{"formula": "monoclinic cerium phosphate", "sg": "#14", "xc": "LAK", "spin magnetic moment μ_S on the cerium atom [μ_B]": 0.96}